Formula, System, Method, Remark, Result
"β-Si₃N₄(0001) (Cl: 6.0 nm⁻², NH: 6.0 nm⁻²)", "etch step (*N)2(*NH)SiCl + HF(g) → (*N)2(*NH)SiF + HCl(g) (HF replacing Cl), 1.50 nm² surface cell", transition-state theory on RPBE//r2SCAN+rVV10, r2SCAN+rVV10 missed its lab check on barriers, "log10 of the rate of crossing the barrier in s⁻¹ (from the gas at 1 Torr, per free site, 25 °C) -28.2; log10 of the rate of crossing the barrier in s⁻¹ (from the gas at 1 Torr, per free site, 250 °C) -15.0; log10 of the rate of crossing the barrier in s⁻¹ (from the gas at 1 Torr, per free site, 600 °C) -7.9"
amorphous In-Ga-Zn oxide (In:Ga:Zn = 1:3:6), "Zn atom (bonded to 4 O; 3.28 Å from the defect) at interstitial H (charge -1; as H on metal; nearest metals Ga at 1.6 Å, Zn at 2.0 Å, Zn at 2.1 Å, Zn at 3.2 Å and Zn at 3.3 Å)", r2SCAN meta-GGA, "not checked against measurements; a learned potential made the glass; usually not the lowest form at this charge; without the cell's charged background, about 0.2 eV higher per unit of positive charge; with the core hole its sign may differ", initial-state Zn 1s binding-energy shift (relative to its element's mean in the defect-free film) -0.57 eV; initial-state Zn 1s binding-energy shift (relative to the same atom without the defect) -0.26 eV